* YNiNbO5 (C2/m): r2SCAN+U mean atomic volume 11.6 Å³ per atom
* AgGeSb2 (Pm), no spin: r2SCAN+rVV10 mean atomic volume 25.4 Å³ per atom
* Zn2HfO4 (Pnnm): DFT (r2SCAN) mean atomic volume 11.9 Å³ per atom
* Gd2Ni2O5 (Pmc21): r2SCAN+U mean atomic volume 12.3 Å³ per atom
* K3SmSb2 (I-42d): HSEsol mean atomic volume 40.2 Å³ per atom
* HfFe3Co8Ga4 (R-3m): DFT (r2SCAN) mean atomic volume 11.9 Å³ per atom
* GaMo3O6 (P1): DFT (r2SCAN) mean atomic volume 12.0 Å³ per atom
* La5Al5ThZr4O25 (P-1), no spin: DFT (r2SCAN) mean atomic volume 11.6 Å³ per atom
* KCoAs (P4/nmm): r2SCAN+rVV10 mean atomic volume 25.2 Å³ per atom
* AlB8 (C2/m): DFT (r2SCAN) mean atomic volume 7.9 Å³ per atom
* ScAg3GaBi3 (P4/mmm), no spin: r2SCAN+rVV10 mean atomic volume 23.4 Å³ per atom
* BiNiO2F (P4mm): r2SCAN+rVV10 mean atomic volume 12.9 Å³ per atom
* BeB12N2 (R-3m): DFT (r2SCAN) mean atomic volume 7.2 Å³ per atom
* Zn3ZrS5 (C2/m): r2SCAN+rVV10 mean atomic volume 20.9 Å³ per atom
* InZrN (P3m1): DFT (r2SCAN) mean atomic volume 17.1 Å³ per atom
* BaSrBiF7 (C2/m), no spin: DFT (r2SCAN) mean atomic volume 16.0 Å³ per atom
* Li2SrNiCuN2 (Amm2): DFT (r2SCAN) mean atomic volume 13.6 Å³ per atom
* FeZrO4 (I4/mcm): r2SCAN+U mean atomic volume 10.4 Å³ per atom
* Ca2C (Fm-3m): DFT (r2SCAN) mean atomic volume 20.4 Å³ per atom
* SnMoO5 (P-1): r2SCAN+rVV10 mean atomic volume 12.1 Å³ per atom
* Ni2Co2SeS7 (P1): DFT (r2SCAN) mean atomic volume 15.1 Å³ per atom
* Be4SiC3 (R-3m): DFT (r2SCAN) mean atomic volume 7.1 Å³ per atom
* Pd3Te (I-4): DFT (r2SCAN) mean atomic volume 17.4 Å³ per atom
* Ba6Zn6ZrS14 (I4/mcm): HSEsol mean atomic volume 23.8 Å³ per atom